Calculated properties

We ran WC on the hafnium molybdenum niobium nitride HfMo₂Nb₂N₅ [I4mm] (remark: doubtful: it includes the strain energy of another functional's geometry) and found that its formation energy per atom is -1.00 eV per atom.